First-principles data

## wurtzite AlN [P63mc], Ga on Al's site next to a vacancy of N, charge +2, spin 1/2, about Cs symmetry, nucleus: Al with 3 N at 1.82 Å, 3.63 Å from the atom with the most spin
DD-PBE0 on HSE06 geometries results
remark: the isotropic part lacks core polarization
isotropic ²⁷Al HFCC: -7.36 MHz
b(²⁷Al) = (A<sub>∥</sub> − A<sub>iso</sub>)/2: 2.17 MHz